compound; space group; functional; result
monoclinic CuTi₂O₅; C2/c, no. 15; r2SCAN+U; "density 4.68 g/cm³; energy above competing phases 57 meV/atom"
tetragonal Cs₂Li₂As; I4/mmm, no. 139; rev-vdW-DF2; "density 2.50 g/cm³; energy above competing phases 127 meV/atom; states at Fermi level 0.42 per eV per atom"